DFT results

| compound | space group | functional | volume [Å³ per atom] |
|---|---|---|---|
| TiMnFeAl | F$\bar{4}$3m | PBEsol | 12.4 |